Simulation summary

With r2SCAN+rVV10, we obtain for the 180° polarization domain wall on the (100) plane of orthorhombic ZrO2 (space group No. 29, Pca2_1) (same tetragonal pattern in both domains, no polar-layer offset, 0% strain along a and -3% along b, both perpendicular to the polarization) (remark: not checked against measurements) a theoretical E_gap (of a single domain, on the supercell's k-mesh) of 4.33 eV, a theoretical E_gap (with the walls, on the supercell's k-mesh) of 4.31 eV, a VBM energy measured from the VBM of a single domain of 0.04 eV and a conduction band offset relative to a single domain of 0.03 eV. Calculations on Pca21-phase Hf0.5Zr0.5O2 with yttrium on 6.25% of its cation sites, 1.56% of its O sites vacant to compensate and a further 1.56% vacant without compensation (zero stress, one Hf15Zr15Y2O62 special quasirandom structure (SQS)) with HSE06 (remark: not checked against measurements) yield a theoretical E_gap (counting any defect levels) of 2.04 eV.